DFT results

Formula  Space group  Method  Volume [Å³/atom]
Sr3CaF8  I4/mmm  SOGGA  15.3